DFT results

## MgZrNi (P-62m)
r²SCAN+rVV10 results
heat of formation: -0.2 eV atom⁻¹

## TaSn2S3TeSe2 (Cm)
MS2 results
remark: doubtful: it includes the strain energy of another functional's geometry
heat of formation: -0.5 eV atom⁻¹

## MgZrPd2 (Fm-3m)
mBEEF results
heat of formation: -0.8 eV atom⁻¹

## SnSe5 (C2/m), sheet, 1 layer
MACE-MPA-0+D3(BJ) (machine-learned potential) results
heat of formation: 0.0 eV atom⁻¹

## MgNi2Ga (P4/mmm)
HSE results
remark: doubtful: it includes the strain energy of another functional's geometry
heat of formation: -0.3 eV atom⁻¹

## Pd6Au5Ag (P2/m)
PET-MAD-S 1.6 (machine-learned potential) results
heat of formation: -0.1 eV atom⁻¹

## Cr3Au5 (Cmmm)
SevenNet-l3i5 (machine-learned potential) results
remark: not the ground state; doubtful: it relaxed to a cell whose proportions differ from the given one's by over 8%
heat of formation: 0.1 eV atom⁻¹

## ScFe2CP (Cmcm)
r²SCAN results
heat of formation: -0.6 eV atom⁻¹